r2SCAN+rVV10 run on tetragonal SnO2(100)/tetragonal LaOF(100) interface finished: work per unit area to separate the interface into two free surfaces = 1.00 J m-2, minimum distance across the interface d_min = 2.00 Å, interface dipole potential = 2.61 eV
r2SCAN+rVV10 run on 2D heterostructure InSe/HfS2 finished: E_bind = 12.75 meV/Å^2, vdW gap width = 3.382 Å, interface dipole energy = -0.055 eV
r2SCAN+rVV10 run on Ir(001)/Al-terminated Ti2AlN(0001) (211 MAX structure) stack finished: interfacial spacing d = 1.89 Å
r2SCAN run on crystalline MoNb on top of ZrO2, with 7 O/nm² at the interface (remark: a learned potential made the glass) finished: vacuum work function of the electrode cleaved from the insulator = 5.124 eV, W_sep (unrelaxed) = 2.768 J m-2
r2SCAN+rVV10 run on P213 CoSi(111) on Fm-3m Rb2PbCl6(111) (remark: this method failed a lab check: work of separation) finished: work per unit area to separate the interface into two free surfaces = 1.67 J m-2
r2SCAN run on crystalline Ir on top of ZrO2, with 2 O/nm² at the interface (remark: a learned potential made the glass; this method failed its lab check) finished: effective work function (EWF) = 5.327 eV
r2SCAN with HSE06 band edges run on Pd3B–AlN(000-1) interface (remark: this method failed its lab check) finished: n-type Schottky barrier height = 2.12 eV, p-type Schottky barrier height = 3.49 eV
r2SCAN+rVV10 run on Sb(0001)/Nb2O5(110) (B-type pentoxide structure) stack (remark: this method failed a lab check: a work of adhesion's change between two substrates) finished: reversible work per unit area to separate the interface into two free surfaces = 0.35 J m-2, work of adhesion Wad (at most 2γ_metal) = 0.35 J m-2, contact angle = 80 degrees
r2SCAN+rVV10 run on cubic TaC(100)/tetragonal Y2Ge2O7(001) interface finished: minimum distance across the interface d_min = 2.12 Å
r2SCAN+rVV10 run on tetragonal CrO2(100)/cubic Y2O3(110) interface (remark: this method failed a lab check: work of separation) finished: work per unit area to separate the interface into two free surfaces = 1.29 J m-2
r2SCAN run on CdW on top of ZrO2 (remark: a learned potential made the glass) finished: vacuum work function of the electrode cleaved from the insulator = 3.920 eV, W_sep (unrelaxed) = 0.808 J m-2
r2SCAN+rVV10 run on P4mm BaTiO3(100) on F-43m SiC(110) finished: work per unit area to separate the interface into two free surfaces = 2.07 J m-2, minimum distance across the interface d_min = 1.67 Å, interface dipole potential = -0.94 eV
r2SCAN with HSE06 band edges run on Ta2B–Ga2AsP(110) interface (remark: this method failed its lab check) finished: n-type Schottky barrier height = 0.94 eV, p-type Schottky barrier height = 0.87 eV
r2SCAN+rVV10 run on trigonal SiO2(10-10)/orthorhombic BaI2(101) interface finished: work per unit area to separate the interface into two free surfaces = 0.92 J m-2, minimum distance across the interface d_min = 2.38 Å, interface dipole potential = 1.33 eV
r2SCAN with HSE06 band edges run on crystalline Cr on top of ZrO2, with 7 O/nm² at the interface (remark: a learned potential made the glass; doubtful) finished: p-type Schottky barrier height = 3.367 eV
r2SCAN+rVV10 run on ζ-Fe2N-type V2C(110)/cubic ZnTe(110) interface (remark: this method failed a lab check: work of separation) finished: work per unit area to separate the interface into two free surfaces = 2.70 J m-2